First-principles data

compound	space group	theory	result
NdAgAs2	Pnma	r2SCAN	elastic shear modulus 46.2 GPa; Young modulus 116 GPa; Poisson's ratio (μ) 0.26; mass density 7.61 g/cm3; K 80.1 GPa; universal anisotropy index (5G_V/GR + KV/KR − 6) 0.18
Ti4TaC4	I4/m	r2SCAN	3d-projected local density of states at the Fermi level per eV per titanium atom 0.58; 5d-projected local density of states at the Fermi level per eV per tantalum atom 0.97; 2p-projected local density of states at the Fermi level per eV per carbon atom 0.11
V2OF8	P2/c	r²SCAN+rVV10	Vzz at the O nucleus 2.24 ×10²¹ V/m²; ηQ(O) 0.49; magnitude of CQ(O) 1.39 MHz; highest O NQR frequency 0.399 MHz
Tl3La2HoTe6	C2/m	r²SCAN+rVV10	ΔEf -1.3 eV/atom
PrAu2Si2	I4/mmm	r2SCAN	elastic shear modulus 56.2 GPa; Young modulus 146 GPa; Poisson's ratio (μ) 0.30; mass density 10.2 g/cm3; K 120 GPa; universal anisotropy index (5G_V/GR + KV/KR − 6) 0.46
NiCu5Zn2	Pbam	r2SCAN	3d-projected local density of states at the Fermi level per eV per nickel atom 0.67; 3d-projected local density of states at the Fermi level per eV per copper atom 0.12; 3d-projected local density of states at the Fermi level per eV per zinc atom 0.007
Zr2AsP	R3m	r2SCAN	reflection dip wavelength λ_dip 460 nm; reflectivity at the dip 44 %
La3CuSiS7	P63	r2SCAN	Bader volume averaged over La sites 20.8 Å^3; Bader volume averaged over Cu sites 13.2 Å^3; Bader volume averaged over Si sites 5.5 Å^3; Bader volume averaged over S sites 27.3 Å^3